Computed values

- Si-decorated Σ11 (113)[1$\bar{1}$0] STGB of FCC Rh, substituting for Rh, 2.78 solute atoms per nm²: r2SCAN shortest Si-Rh distance 2.42 Å, Bader charge of the Si solute 0.76 e, expansion normal to the boundary, relative to the clean one -0.04 Å